| compound | space group | system | functional | remark | result |
|---|---|---|---|---|---|
| orthorhombic ordered Mg0.5Zn0.5VO3 | Amm2, no. 38 | spin spiral, turn angle 120° | GGA-PBEsol | - | magnetization M 0.00 Bohr magnetons per atom |
| rhombohedral KNaLiAg3P2 | R3m, no. 160 | - | GGA-PBEsol | - | lowest q = 0 optical phonon frequency ν_opt (minus sign if imaginary) 48.22 cm^-1; E_onset (α = 10 μm⁻¹) 1.183 eV; real part of the complex refractive index at 589 nm 3.510; real part of the complex refractive index at 193 nm 1.024; extinction coefficient κ (λ = 193 nm) 1.379 |
| monoclinic HfSn3TeS7 | Pm, no. 6 | - | rev-vdW-DF2 | - | formation energy per atom -0.72 eV/atom |
| tetragonal W3Pd2 | I4/mmm, no. 139 | biaxially strained by +3% in the (110) plane | GGA-PBEsol | doubtful | E(ε) − E(0) 9.885 meV atom⁻¹ |